First-principles data

Compound; System; Method; Remark; Result
amorphous SiO2 surface bearing 4.1 OH groups per nm²; reaction O-H* + SiH3(NSi2H6) → O-SiH3* + disilazane, in-plane cell area 1.45 nm²; optB88-vdW//r2SCAN+rVV10; "r2SCAN+rVV10 missed its lab check on barriers; one patch of a glass that a learned potential made; the slab has a lower form"; "activation energy Ea referenced to the adsorbed state 0.63 eV; apparent activation energy relative to the separated reactants -0.32 eV"
adsorbate-free Ru(0001); "N atom (in C6H6N; bonded to H and C, and to Ru of the surface) of the adsorbed product of the step aniline → NHPh* + H* (aniline dissociates at a bond to H), coverage = 0.99/nm2"; RPBE ΔSCF on r2SCAN+rVV10 geometries; "its lab check passed, but had no case like this; the product may have lower forms"; EB(N 1s) (EF = 0, calibrated to one experimental line) 397.47 eV